First-principles data

* USr<sub>2</sub>Rb<sub>3</sub>Te<sub>6</sub> [C2/m]: r²SCAN+rVV10 hole effective mass at 6° from the normal to the bc plane 2.7 m₀, effective mass of holes in the b direction 3.1 m₀, hole eff. mass (6° from c) 12 m₀
* CoNdB<sub>5</sub>O<sub>10</sub> [P2<sub>1</sub>/c]: r²SCAN+U effective mass of holes in the b direction 22 m₀, hole eff. mass (8° from c) 28 m₀